Computed values

compound	case	method	remark	(2+/+) defect level above the top of the valence band [eV]
amorphous SiBCN with 8% H and one added Cu atom	mean over cells' lowest sites	r²SCAN+rVV10 on r²SCAN geometries	not checked against measurements; the glass is a bond-switching model; the guest binds to a flaw of the glass in some cells; an electronic state is unsure	0.34